Simulation summary

1. CsCl-type NiAl(110) with 7.5 H atoms/nm², randomly deposited and annealed, mean of 2 samples, 93 Å² surface cell: r2SCAN (remark: the samples are probably one ordered structure) mean Ni-H bond length between added atoms and the substrate 1.71 Å